Computed values

Crystal	Case	Functional	Result
the third transition state in the aqueous cleavage of the Si-N bond of Si(CH3)(NH2)2-NHSiH3 (a cluster model of SiCN) by two HF	3 further explicit waters, etchant at 1 mol/L, its parts already together, associative path; at this point: Si-F forms	B3LYP-D4/C-PCM	distance between the central Si and the leaving N 1.735 Å; unsigned wavenumber of the imaginary mode 70 cm⁻¹; d(Si–F) of the forming bond 2.663 Å; angle of the bond being formed to the leaving-group bond 170 °
the third transition state in the aqueous cleavage of the Si-N bond of Si(OPO(OH)2)(OH)2-NHSiH3 (a cluster model of nitride in phosphoric acid) by HF with H3PO4	3 further explicit waters, etchant at 1 mol/L, its parts already together, associative path; at this point: Si-O breaks	B3LYP-D4/C-PCM	distance between the central Si and the leaving N 1.863 Å; unsigned wavenumber of the imaginary mode 61 cm⁻¹
second intermediate (IM2) in Si-N bond cleavage by H₃PO₄(aq) in silicon nitride modeled as the cluster SiF₃-N(SiH₃)₂	2 further explicit waters, etchant at 1 mol/L, associative path; at this point: adduct	B3LYP-D4/C-PCM	distance between the central Si and the leaving N 1.735 Å; new Si–O bond length 1.695 Å; angle between the newly bound group and the leaving group at the reaction center 123 °
second transition state in the aqueous cleavage of the Si-N bond of SiF₃-N(SiH₃)₂ (a cluster model of silicon nitride) by water	1 further explicit water, in pure water, associative path; at this point: 2 H transfers	B3LYP-D4/C-PCM	distance between the central Si and the leaving N 1.803 Å; unsigned wavenumber of the imaginary mode 315 cm⁻¹
intermediate in the aqueous cleavage of the Si-N bond of Si(OSi(OH)3)(OH)2-NHSiH3 (a cluster model of nitride with silica on it) by HF with H3PO4	3 further explicit waters, etchant at 1 mol/L, its parts already together, associative path; at this point: adduct	B3LYP-D4/C-PCM	distance between the central Si and the leaving N 2.022 Å; new Si–F bond length 1.692 Å; angle between the newly bound group and the leaving group at the reaction center 177 °
third transition state for cleavage of the Si-N bond of SiF₃-NHBH₂, a cluster model of SiBN, by HF in the presence of H₃O⁺ in aqueous solution	3 further explicit waters, etchant at 1 mol/L, its parts already together, associative path; at this point: Si-N breaks	B3LYP-D4/C-PCM	distance between the central Si and the leaving N 2.295 Å; unsigned wavenumber of the imaginary mode 190 cm⁻¹
product complex of the gas-phase reaction Si(CH3)3(NHSi(CH3)3) + Si(NH2)(OSiH3)3 → Si(CH3)3(NH2) + Si(CH3)3(NHSi(OSiH3)3)	singlet; second reactant: a molecular model of an amino group on oxide; surface modeled: silicon oxynitride	ωB97X-D3(BJ)	r(Si–N) for the longer of the bonds formed in the reaction 1.75 Å; Si-N Mayer index, longer of the reaction's new bonds 1.07
first transition state of the Si-N bond-breaking wet-etch reaction between aqueous HF and SiF₃-NHSiH₃ (SiN_x cluster model)	4 further explicit waters, etchant at 1 mol/L, associative path; at this point: Si-F forms and H transfer	B3LYP-D4/C-PCM	distance between the central Si and the leaving N 1.673 Å; unsigned wavenumber of the imaginary mode 108 cm⁻¹; d(Si–F) of the forming bond 2.458 Å; angle of the bond being formed to the leaving-group bond 80 °
fourth intermediate in the aqueous cleavage of the Si-N bond of SiF2-NH in the ring SiF2NH(SiH2NH)3 (a cluster model of silicon nitride) by HF	3 further explicit waters, etchant at 1 mol/L, associative path; at this point: adduct	B3LYP-D4/C-PCM	distance between the central Si and the leaving N 1.766 Å; new Si–O bond length 1.916 Å; angle between the newly bound group and the leaving group at the reaction center 92 °
second intermediate in the aqueous cleavage of the Si-N bond of SiCl(OH)2-NHSiH3 (a cluster model of nitride with leftover Cl) by HO2⁻ (keeping its O-O bond)	3 further explicit waters, etchant at 1 mol/L, associative path; at this point: adduct	B3LYP-D4/C-PCM	distance between the central Si and the leaving N 1.907 Å
first Si-N hydrolysis intermediate (silicon nitride cluster model Si(NHSiH₃)(NH₂)₂-NHSiH₃, NH₃-assisted, aqueous)	3 further explicit waters, etchant at 1 mol/L, associative path; at this point: adduct	B3LYP-D4/C-PCM	distance between the central Si and the leaving N 1.760 Å; new Si–O bond length 1.882 Å; angle between the newly bound group and the leaving group at the reaction center 90 °
third transition state in the aqueous cleavage of the Si-N bond of Si(NH₂)₃-NH₂ (a cluster model of silicon nitride) by F⁻	6 further explicit waters, etchant at 1 mol/L, associative path; at this point: Si-N breaks	B3LYP-D4/C-PCM	distance between the central Si and the leaving N 2.881 Å; unsigned wavenumber of the imaginary mode 85 cm⁻¹
fourth intermediate in the aqueous cleavage of the Si-N bond of Si(NHSiH3)(NH2)2-NHSiH3 (a cluster model of silicon nitride) by water	3 further explicit waters, in pure water, associative path; at this point: adduct	B3LYP-D4/C-PCM	distance between the central Si and the leaving N 1.754 Å; new Si–O bond length 1.608 Å; angle between the newly bound group and the leaving group at the reaction center 117 °